Relaxed structures from a DFT study of an O vacancy near the interface of orthorhombic HfO2(100) on amorphous Al2O3

They can include metastable forms and reference structures, such as a clean host or a free molecule. Learned potentials proposed many of the starting structures, and made any amorphous part.

A periodic cell (Al108Hf100O361, charge -2), relaxed in HSE06:
569
Lattice="11.312 11.2991 0 -11.2096 11.2991 0 0 0 24.4026" pbc="T T T"
O -4.123 15.254 0.04
O 7.139 15.255 0.042
O -7.655 8.153 0.12
O 3.607 8.15 0.108
O -3.76 8.658 0.104
O 7.496 8.659 0.109
O -6.776 10.74 0.094
O 4.483 10.741 0.085
O -5.037 12.898 0.09
O 6.227 12.896 0.089
O 1.376 3.401 0.153
O -2.67 6.094 0.164
O 1.428 14.697 0.153
O -6.535 15.776 0.233
O 4.728 15.778 0.234
O -2.619 17.391 0.166
O -1.216 10.045 0.37
O 10.048 10.042 0.381
O -0.173 6.461 0.523
O -9.449 10.961 0.528
O 1.81 10.96 0.519
O -2.267 13.483 0.493
O 8.996 13.484 0.495
O -0.121 17.756 0.524
Hf -4.873 11.08 0.949
Hf 6.391 11.075 0.943
Hf -2.433 4.24 1.143
Hf 4.131 6.372 1.056
Hf -9.315 12.963 1.124
Hf 1.949 12.958 1.119
Hf -2.385 15.538 1.143
Hf 4.183 17.671 1.06
Hf -0.203 8.326 1.217
Hf -0.154 19.618 1.222
Hf 1.067 5.066 1.418
Hf 1.118 16.363 1.418
Hf -3.733 7.198 1.504
Hf -8.021 9.703 1.468
Hf 3.243 9.7 1.454
Hf -1.373 11.922 1.549
Hf -5.694 14.336 1.466
Hf 5.569 14.334 1.463
Hf -3.684 18.493 1.506
Hf 9.886 11.921 1.555
O -7.451 13.109 1.814
O 3.813 13.114 1.806
O -3.121 10.906 1.962
O 8.137 10.909 1.96
O -0.66 4.032 2.073
O 1.539 8.563 2.066
O -0.611 15.331 2.072
O 1.584 19.868 2.077
O -5.356 6.165 2.225
O 5.902 6.161 2.229
O -1.835 7.91 2.409
O 5.085 10.185 2.444
O -1.786 19.207 2.409
O 0.429 1.153 2.485
O 2.799 5.635 2.518
O -6.178 10.187 2.458
O 0.48 12.454 2.479
O 2.849 16.935 2.517
O -3.918 14.71 2.552
O 7.343 14.711 2.552
O -7.412 7.975 2.725
O 3.856 7.971 2.709
O -5.17 12.513 2.683
O 6.093 12.513 2.682
O 1.629 3.391 2.762
O -2.923 5.653 2.78
O -0.717 10.244 2.835
O 1.678 14.693 2.763
O -2.872 16.95 2.784
O -0.675 21.547 2.854
O 0.397 6.366 3.112
O -4.173 8.519 3.111
O 7.088 8.517 3.107
O -8.609 10.888 3.138
O 2.655 10.894 3.118
O 0.444 17.67 3.115
O -1.839 13.062 3.214
O 9.422 13.064 3.218
O -6.333 15.232 3.227
O 4.929 15.236 3.222
Hf -2.48 9.63 3.693
Hf 8.774 9.623 3.7
Hf -6.879 11.939 3.718
Hf 4.386 11.937 3.71
Hf -0.147 2.881 3.769
Hf 2.117 7.404 3.775
Hf -0.101 14.186 3.766
Hf 2.156 18.709 3.784
Hf -4.684 5.114 3.851
Hf -4.634 16.415 3.858
Hf 3.063 4.074 4.118
Hf -1.408 6.343 4.076
Hf -5.947 8.622 4.089
Hf 5.314 8.618 4.082
Hf -10.456 10.853 4.115
Hf 0.815 10.857 4.097
Hf -3.68 13.137 4.079
Hf 7.583 13.132 4.08
Hf 3.114 15.375 4.109
Hf -1.364 17.647 4.085
O 0.939 8.82 4.636
O -3.57 11.069 4.623
O 7.7 11.07 4.625
O -8.046 13.31 4.627
O 3.221 13.315 4.615
O -1.299 4.311 4.658
O -5.828 6.585 4.697
O 5.435 6.584 4.708
O -1.244 15.613 4.665
O 0.992 20.118 4.661
O 0.148 1.292 5.12
O 2.405 5.822 5.121
O -2.082 8.087 5.072
O -6.587 10.368 5.106
O 4.679 10.364 5.081
O 0.203 12.592 5.109
O 2.456 17.12 5.115
O -2.029 19.388 5.073
O -4.304 14.837 5.177
O 6.965 14.837 5.175
O 3.539 8.1 5.34
O -5.433 12.601 5.345
O 5.825 12.604 5.344
O 1.302 3.54 5.377
O -3.198 5.815 5.36
O -7.718 8.098 5.365
O -0.935 10.34 5.398
O 10.328 10.335 5.428
O 1.357 14.84 5.379
O -3.15 17.114 5.365
O -0.192 6.555 5.808
O -4.677 8.833 5.809
O 6.578 8.832 5.803
O -9.187 11.056 5.84
O 2.087 11.059 5.821
O -2.418 13.329 5.822
O 8.833 13.316 5.837
O -6.904 15.583 5.845
O 4.371 15.595 5.836
O -0.142 17.852 5.818
Hf -2.548 4.072 6.398
Hf 4.199 6.361 6.406
Hf -0.301 8.61 6.38
Hf -4.788 10.868 6.378
Hf 6.47 10.867 6.382
Hf -9.285 13.088 6.399
Hf 1.996 13.083 6.385
Hf -2.508 15.376 6.402
Hf 4.258 17.647 6.394
Hf -0.281 19.902 6.412
Hf 0.955 5.119 6.723
Hf -3.529 7.4 6.709
Hf -8.029 9.663 6.746
Hf 3.265 9.658 6.739
Hf -1.272 11.916 6.715
Hf -5.756 14.165 6.744
Hf 5.523 14.172 6.739
Hf 1.007 16.422 6.717
Hf -3.523 18.693 6.738
Hf 9.955 11.889 6.752
O -0.726 3.949 7.28
O -5.213 6.247 7.251
O 6.036 6.186 7.26
O 1.52 8.566 7.271
O -2.989 10.783 7.297
O 8.25 10.75 7.327
O -7.453 12.987 7.284
O 3.814 13.033 7.287
O -0.681 15.269 7.297
O 1.562 19.854 7.298
O 0.448 1.098 7.724
O 2.731 5.64 7.704
O -1.764 7.945 7.744
O 5.016 10.238 7.74
O 0.514 12.428 7.71
O 2.781 16.95 7.693
O -1.746 19.202 7.738
O -6.228 10.169 7.782
O -3.973 14.691 7.754
O 7.295 14.731 7.755
O 1.608 3.368 8.028
O -2.841 5.665 7.96
O -7.378 7.923 7.98
O 3.908 7.918 7.952
O -0.657 10.186 7.983
O -5.095 12.438 8.007
O 6.184 12.475 8.005
O 1.656 14.684 8.021
O -2.8 16.923 7.969
O -0.645 21.437 8.037
O 0.357 6.242 8.418
O 0.447 17.566 8.44
O 7.097 8.425 8.474
O -4.104 8.485 8.456
O -8.583 10.754 8.505
O 2.692 10.771 8.476
O -1.836 13.048 8.476
O 9.422 13.073 8.474
O -6.322 15.245 8.488
O 4.949 15.279 8.479
Hf -0.191 2.85 9.03
Hf -4.653 5.15 8.997
Hf 2.099 7.348 8.956
Hf -6.845 11.877 9.032
Hf 4.441 11.869 9.012
Hf -0.133 14.136 9.026
Hf -4.608 16.408 9
Hf 2.17 18.655 8.989
Hf 8.688 9.62 9.139
Hf -2.423 9.685 9.051
Hf -1.414 6.378 9.345
Hf -10.47 10.751 9.286
Hf 0.843 10.751 9.291
Hf -1.356 17.639 9.329
Hf 3.091 4.006 9.398
Hf -5.889 8.553 9.394
Hf -3.64 13.127 9.41
Hf 7.629 13.182 9.411
Hf 3.143 15.288 9.35
Hf 5.304 8.479 9.6
O -5.905 6.516 9.82
O 0.815 8.748 9.835
O -1.255 4.342 9.948
O 5.359 6.458 9.891
O -8.036 13.247 9.918
O 3.238 13.252 9.902
O 1.005 20.059 9.919
O -3.586 11.107 9.956
O 7.718 11.207 9.969
O -1.181 15.62 9.983
O 2.341 5.69 10.231
O 2.495 17.021 10.222
O 0.174 1.181 10.288
O 0.245 12.49 10.281
O -4.229 14.864 10.344
O -2.019 8.107 10.4
O 7.015 14.905 10.361
O -1.869 19.342 10.371
O -3.23 5.871 10.522
O 3.245 8.036 10.511
O -6.544 10.314 10.492
O 4.752 10.342 10.515
O -3.185 17.15 10.517
O -7.745 8.039 10.641
O -1.007 10.402 10.6
O 10.258 10.368 10.635
O 1.285 3.44 10.695
O -5.5 12.643 10.684
O 5.768 12.662 10.67
O 1.364 14.753 10.685
O 7.021 8.984 10.916
O -4.552 8.86 11.017
O 2.093 10.852 11.128
O -2.363 13.315 11.15
O -0.212 6.589 11.175
O -9.176 10.877 11.19
O 8.908 13.358 11.16
O -6.889 15.542 11.199
O 4.379 15.545 11.196
O -0.105 17.863 11.174
Hf 1.949 12.807 11.48
Hf -9.345 12.854 11.495
Hf -2.635 4.163 11.635
Hf 4.164 6.423 11.613
Hf -0.234 8.718 11.616
Hf -2.613 15.438 11.625
Hf 4.139 17.568 11.602
Hf -0.191 19.995 11.624
Hf -4.777 10.839 11.683
Hf 6.517 10.864 11.684
Hf 0.876 5.076 11.849
Hf -3.417 7.401 11.939
Hf 0.868 16.311 11.879
Hf -3.388 18.673 11.939
Hf 3.499 9.424 12.054
Hf -7.888 9.52 12.093
Hf -1.223 11.91 12.137
Hf 10.028 11.914 12.14
Hf -5.902 14.097 12.181
Hf 5.401 14.068 12.16
O -5.373 6.778 12.34
O -0.815 4.121 12.601
O -0.799 15.389 12.637
O 2.409 5.929 12.721
O -2.868 10.644 12.668
O 8.409 10.682 12.707
O -7.811 13.266 12.715
O 3.475 13.279 12.699
O 2.423 17.196 12.717
O 1.474 8.488 12.769
O 1.55 19.799 12.774
O 0.403 1.629 12.911
O 0.471 12.93 12.893
O -4.103 14.679 12.938
O 7.146 14.752 12.944
O -2.921 5.713 13.08
O -1.619 8.079 13.095
O -0.187 10.322 13.076
O -2.901 16.983 13.058
O -1.551 19.354 13.1
O -0.151 21.605 13.099
O -6.075 9.795 13.173
O -5.104 12.235 13.18
O 6.219 12.316 13.16
O 5.323 9.892 13.259
O -7.45 7.691 13.406
O 3.81 7.738 13.404
Al 5.64 7.769 13.779
O -3.899 8.229 13.815
O 7.403 8.187 13.821
O 2.911 10.396 13.834
O -1.864 1.981 13.872
Al -0.329 2.985 13.895
O 1.384 3.864 13.884
Al -5.648 7.758 13.875
O -8.409 10.411 13.883
O -1.798 13.236 13.896
Al -0.268 14.25 13.916
O 1.428 15.155 13.883
Al 2.095 7.155 14.011
Al -2.612 9.486 14.038
Al 8.672 9.478 14.039
Al 2.159 18.438 14.018
Al 1.241 9.887 14.115
Al 2.953 14.178 14.132
O -6.79 15.041 14.124
O 4.466 15.088 14.097
Al -8.322 14.168 14.153
Al 1.237 21.178 14.169
Al -3.308 14.003 14.33
Al 7.92 13.998 14.315
O 0.318 6.353 14.438
O 0.38 17.641 14.439
Al -3.594 5.708 14.705
O 5.926 6.047 14.746
Al -1.123 7.332 14.692
Al -3.543 17.022 14.696
Al -1.057 18.624 14.704
O -5.34 6.061 14.789
Al -4.833 11.637 14.797
Al 6.429 11.593 14.751
Al 4.245 9.916 14.946
Al -7.054 9.919 14.97
Al 4.472 5.147 15.142
O -3.499 10.524 15.233
O 7.771 10.499 15.235
Al 4.522 16.442 15.176
O 2.76 5.801 15.34
O 1.575 8.408 15.261
O 2.812 17.093 15.345
O 1.634 19.691 15.272
O -3.211 4.111 15.391
Al 0.976 4.948 15.365
O 5.27 8.466 15.428
O -1.274 9.023 15.376
O -3.138 15.422 15.38
Al 1.033 16.236 15.374
O -1.194 20.309 15.383
O -0.492 3.863 15.549
O -6.009 8.493 15.468
O -4.236 13.109 15.476
O 7.03 13.07 15.461
O -8.857 13.387 15.531
O 2.431 13.401 15.52
O -10.486 10.936 15.621
O 0.801 10.946 15.58
O -0.427 15.145 15.561
O -2.363 6.568 15.708
O -2.295 17.853 15.709
O -6.202 11.284 15.782
O 5.077 11.288 15.782
O -8.027 9.909 16.499
Al -0.257 9.926 16.527
O 3.251 9.908 16.475
Al -9.54 12.19 16.485
Al 1.747 12.19 16.462
Al -1.924 3.978 16.613
Al -1.864 15.289 16.613
Al -0.226 21.216 16.569
O 4.445 4.867 16.908
Al 6.111 8.106 16.93
Al 2.223 8.618 16.904
Al -3.052 10.266 16.917
Al 8.189 10.261 16.924
O 4.492 16.161 16.931
Al 2.266 19.908 16.922
Al -5.154 8.118 16.966
Al 7.353 13.27 17.145
O -2.209 2.32 17.238
O 1.165 5.21 17.192
Al -3.899 13.281 17.163
O -2.151 13.628 17.233
O 1.217 16.508 17.201
O -3.421 8.599 17.299
O 7.844 8.588 17.292
Al 2.923 5.645 17.417
O -4.629 6.438 17.414
O -1.45 10.868 17.406
O 9.789 10.857 17.432
Al 4.356 10.955 17.443
Al 2.971 16.938 17.444
O -4.57 17.728 17.397
Al -6.918 10.961 17.462
Al -2.724 6.854 17.623
Al -2.673 18.151 17.626
O 0.487 1.389 17.729
O 3.087 7.361 17.74
O -3.906 11.593 17.742
O 7.345 11.59 17.746
O 0.557 12.695 17.703
O 0.733 9.144 17.776
O -8.414 11.937 17.838
O 2.861 11.936 17.825
O 3.139 18.655 17.753
O 0.783 20.436 17.799
O -5.928 9.381 17.903
O 5.346 9.37 17.879
O -4.777 14.5 17.903
O 6.481 14.496 17.883
Al -5.285 16.138 17.877
Al 5.983 16.134 17.885
O -2.303 5.057 17.961
O -2.242 16.357 17.966
Al -1.105 12.513 18.134
Al -1.177 1.207 18.157
O -0.967 7.131 18.227
O -0.915 18.43 18.239
Al 0.221 5.831 18.563
Al 0.267 17.126 18.572
O -6.16 11.589 18.982
O 5.097 11.559 18.989
Al 1.709 12.382 19.132
Al -9.56 12.385 19.15
O 3.099 5.329 19.256
Al 0.051 8.317 19.268
O 3.15 16.625 19.273
Al 0.102 19.608 19.289
Al -4.333 11.394 19.449
O 1.212 6.978 19.465
Al 6.931 11.392 19.452
O 1.263 18.268 19.477
Al -6.284 9.194 19.585
Al 4.983 9.204 19.563
O -5.373 16.233 19.646
O -1.124 2.085 19.738
O 1.661 2.836 19.726
O -3.307 6.787 19.709
Al 3.05 7.222 19.714
O -1.071 13.374 19.726
O 1.713 14.131 19.72
O 5.889 16.226 19.65
O -3.257 18.084 19.71
Al 3.099 18.516 19.734
O -0.454 4.717 19.75
O 4.968 7.465 19.843
O -8.056 9.173 19.819
O 3.208 9.177 19.803
O -0.403 16.009 19.757
Al -2.259 5.126 19.933
O -6.293 7.457 19.852
O 0.536 11.149 19.942
Al -2.208 16.424 19.937
O -10.724 11.149 19.964
O -1.463 8.87 20.115
O -2.508 11.444 20.066
O 8.761 11.452 20.061
O -1.412 20.169 20.127
Al 3.034 3.879 20.213
Al 3.084 15.169 20.22
O -3.174 3.684 20.301
Al -4.977 6.442 20.325
Al 6.279 6.448 20.322
O -4.878 9.974 20.345
O 6.396 9.964 20.34
O -4.451 12.921 20.348
O 6.81 12.92 20.347
O -6.784 14.132 20.301
O 4.478 14.125 20.301
O -3.118 14.98 20.298
Al 0.066 3.179 20.382
Al -6.765 12.38 20.422
Al 4.493 12.372 20.418
Al 0.117 14.468 20.378
Al -4.964 14.673 20.438
Al 6.295 14.67 20.449
O -8.448 11.852 20.494
O 2.809 11.853 20.486
Al -1.045 10.556 20.641
Al -2.659 13.248 20.619
Al 8.602 13.254 20.623
Al -9.208 10.211 20.732
Al 2.054 10.21 20.718
Al 10.214 10.555 20.652
O 0.824 8.916 20.952
O 0.877 20.21 20.962
Al -2.386 7.674 21.125
Al -2.339 18.97 21.128
O -1.975 5.972 21.552
O -1.925 17.271 21.555
O 3.027 7.153 21.786
O 3.079 18.451 21.794
O 2.501 4.285 21.911
O 5.039 11.603 21.947
O 2.551 15.58 21.914
O -3.545 8.695 22.022
O 7.717 8.691 22.028
O -6.223 11.609 21.954
O 0.2 2.748 22.094
O -4.867 6.242 22.062
Al -4.956 10.264 22.094
Al 6.307 10.258 22.089
O 0.248 14.042 22.09
O -4.82 17.543 22.061
O -5.02 14.818 22.259
O 6.239 14.817 22.264
O 0.468 6.335 22.432
Al 0.278 8.091 22.389
O -8.491 10.071 22.407
O 2.77 10.07 22.396
O -0.988 10.541 22.393
O 10.269 10.537 22.403
O -2.519 13.359 22.389
O 8.744 13.36 22.392
O 0.519 17.631 22.435
Al 0.328 19.387 22.399
O -5.985 8.868 22.545
O 5.278 8.867 22.544
Al 2.127 5.888 22.633
Al 2.177 17.183 22.636
Al -7.683 8.527 22.796
Al 3.579 8.526 22.785
Al 1.773 2.977 22.89
O -1.432 7.968 22.878
Al 1.82 14.272 22.889
O -1.381 19.263 22.889
Al -4.693 7.759 23.099
Al 6.567 7.758 23.101
Al -7.577 11.45 23.096
Al 3.683 11.447 23.087
Al -1.241 5.99 23.283
Al -1.19 17.287 23.285
Al -1.124 2.47 23.409
Al -2.448 9.557 23.388
Al 8.813 9.554 23.395
O -3.863 10.84 23.39
O 7.399 10.838 23.386
O -8.494 12.905 23.387
O 2.766 12.902 23.381
Al -3.969 13.793 23.363
Al -1.076 13.768 23.406
Al 7.296 13.793 23.368
Al -5.189 16.271 23.388
Al 6.073 16.273 23.392
O -1.262 4.218 23.77
O 0.816 8.908 23.818
Al 0.261 10.651 23.794
O -1.211 15.516 23.77
O 0.87 20.206 23.826
Al 0.313 21.948 23.805
O -0.155 1.107 24.219
O -0.105 12.407 24.215
O -5.374 6.668 24.314
O 5.89 6.664 24.316
O 2.423 5.82 24.357
O 2.475 17.119 24.36
